DFT results

GGA-PBEsol run on Cd7ZnSe8 in P3m1 finished: orientationally averaged effective hole mass (harmonic average) = 0.164 m_e
PET-OMat-S (machine-learned potential) run on Y2Sc5BN8 in P3m1, at 9 GPa finished: volume = 13.5 Å³/atom